Calculated properties

| compound | case | method | remark | result |
|---|---|---|---|---|
| the reaction Mo(acac)2* → Mo(CH3C(O)CC(CH3)O)(acac)* + H* on Mo(110) | acac: acetylacetonate | rev-vdW-DF2 | - | C-H distance in the transition state (breaking bond) 1.55 Å; magnitude of the transition state's imaginary frequency (rigid slab) 1107 cm-1; net Bader charge on the adsorbate in the transition state -2.26 e; zero-point correction to the forward barrier -0.14 eV |
| amorphous mixed oxide of indium, gallium and zinc in the atomic proportions 10:1:1 | O atom (bonded to 3 In; 2.83 Å from the defect) at interstitial H (charge -1; as a hydroxyl; nearest metals Zn at 2.5 Å, In at 2.6 Å, In at 2.7 Å, In at 3.4 Å and In at 3.6 Å) | HSE06 on r²SCAN geometries | such values missed their lab check; a learned potential made the glass; it may ionize in a larger cell; metals trap two of the electrons, and in HSE06 such forms are almost never as stable as charge +1; includes a lasting rearrangement of the glass | quadrupole coupling C_Q of ¹⁷O 3.13 MHz |
| amorphous mixed oxide of indium, gallium and zinc in the atomic proportions 2:2:1 | O atom (bonded to 1 In and 2 Ga at 1.88 to 2.18 Å), defect-free quenched configuration #2 | r2SCAN meta-GGA | such values missed their lab check; a learned potential made the glass | quadrupole coupling C_Q of ¹⁷O -4.33 MHz; field-gradient asymmetry η 0.80 |
| Cu2O(100) with 5.6 bridging OH per nm² (a model of copper's native oxide) | reaction O-H* + MoCl5 → O-MoCl4* + HCl at a full inhibitor layer of acetylacetone (enol) (bound by Hacac + OH* → C5H7O2* + H2O; 2.8 per nm²), less one molecule per cell,, 1.43 nm² cell | optB88-vdW//r²SCAN+rVV10 | not checked against measurements | reaction energy (from the separated reactants to the separated products) -1.51 eV |